First-principles data

formula, symmetry, case, theory, remark, result, lab value
gallium antimonide, -, on the lattice of InSb, DFT-PBEsol, -, modulus of rigidity (Hill average) 22.51 GPa; isotropic Young's modulus in the Voigt–Reuss–Hill (VRH) scheme 48.14 GPa; C11 43.51 GPa; C12 6.20 GPa; C44 25.52 GPa; ν_VRH 0.070, "unstrained GaSb (zincblende, F-43m): shear modulus = 35.4 GPa (isotropic polycrystal average), Young's modulus = 88 GPa (isotropic polycrystal average), Poisson's ratio = 0.31"
rhombohedral TiSiC2, "R3m, No. 160", R3m order with 12% unlike pairs, hybrid DFT (HSE06), doubtful: it includes the strain energy of another functional's geometry, configurational energy relative to the ordered R3m structure containing 25% unlike pairs -20.97 meV per atom, -
tetragonal Hf5MoCu2, "I4/mmm, No. 139", -, vdW-DF-C09, -, average DOS within approximately ±0.2 eV of the Fermi level 1.078 states/eV per atom, -
tetragonal Ba2RuCdN, "P4/mmm, No. 123", -, DFT-PBEsol, -, bulk modulus 61 GPa, -
orthorhombic Cs2PtTe2, "Immm, No. 71", -, DD-r²SCANH, -, theoretical energy gap 1.98 eV, -
tetragonal Nb3Si2, "P4/mbm, No. 127", -2% biaxial strain in the (110) plane, DFT-PBEsol, -, average DOS within approximately ±0.2 eV of the Fermi level 0.706 states/eV per atom; energy relative to the unstrained structure 16.60 meV per atom; average in-plane stress (σxx + σyy)/2 (tensile > 0) -8.324 GPa, -
orthorhombic Cd3STe2, "Imm2, No. 44", -1% biaxial strain in the (001) plane, DFT (LDA), -, theoretical energy gap 0.43 eV, -
ZnNiN, P4/mmm, -, DFT-PBEsol, -, formation enthalpy 0.16 eV atom⁻¹, -
rhombohedral PtWS4, "R-3m, No. 166", -, OFR2, -, average DOS within approximately ±0.2 eV of the Fermi level 0.204 states/eV per atom, -
rhombohedral CsRhS2, "R3m, No. 160", -, PET-OMAD-S (machine-learned potential), -, formation enthalpy -0.78 eV atom⁻¹, -
TiNi2Al5, P2/m, -, HSE12s, -, average DOS within approximately ±0.2 eV of the Fermi level 0.359 states/eV per atom, -
chalcopyrite CdSiAs2, I-42d, +2% uniaxial strain along [001], DFT-PBEsol, -, me* 0.05 mₑ, -
rhombohedral vanadium(III) oxide, -, -, mTASK, -, average DOS within approximately ±0.2 eV of the Fermi level 0.247 states/eV per atom; spin polarisation of the electronic states near the Fermi level 100 %; maximum site-projected spin moment 2.079 Bohr magnetons, ordered moment = 1.2 μB (for V)
monoclinic SnAu2SbBi2, "Cm, No. 8", at 4 GPa, HISS+SOC, -, theoretical energy gap 0.00 eV, -
orthorhombic FeRhIr4, "Amm2, No. 38", -, DFT (r2SCAN), -, density ρ 18.44 g cm⁻³; mean distance to the closest neighbouring atom 2.689 Å; unit cell dimension a 4.379 Å; b 8.125 Å; cell length c 4.695 Å; mean distance between the iridium site and the 12 closest atoms 2.700 Å, -
orthorhombic FePt6Pd, "Pmm2, No. 25", on the lattice of FeCo6Pd, optB88-vdW, -, magnetic moment per atom 0.46 Bohr magnetons per atom, -
tetragonal RuMoS4Cl, "P4/nmm, No. 129", -, r²SCAN+rVV10, without LO-TO splitting, ω_max(Γ) 518 cm⁻¹, -
monoclinic In3Ga2As2Sb3, "Cm, No. 8", -, PET-OMAD-S (machine-learned potential), -, lowest optical phonon frequency at Γ (imaginary shown as negative) 37.86 cm⁻¹, -
monoclinic RbZn2Cl5, "C2, No. 5", -, DFT-PBEsol, doubtful, harmonic mean of the directional hole effective masses 1.650 mₑ, -
orthorhombic ordered Si1.5Ge0.5C, "Cmc2_1, No. 36", +1% uniaxial strain along [100], hybrid DFT (HSE06), -, theoretical Eg^dir 2.179 eV; harmonic mean of the directional hole effective masses 0.660 mₑ; energy relative to the unstrained structure 1.318 meV per atom; stress along the uniaxial loading direction (positive for tension) 3.250 GPa, -
monoclinic Zr8Ir5RhFe2, "Cm, No. 8", -, hybrid DFT (HSE06), doubtful: it includes the strain energy of another functional's geometry, formation enthalpy -0.61 eV atom⁻¹, -
rhombohedral SrCaS2O8, "R-3, No. 148", -, DFT (r2SCAN), -, elastic-constant Debye temperature TD 409.8 K, -
Li2TiBr6, P-31m, on the lattice of Li2HfBr6, HSE06+D3(BJ), doubtful, me* 3.29 mₑ, -
orthorhombic Ba2CdS3, "Pnma, No. 62", +5.4% shear strain between [100] and [001], HSE06@PBE, -, theoretical energy gap 2.99 eV, -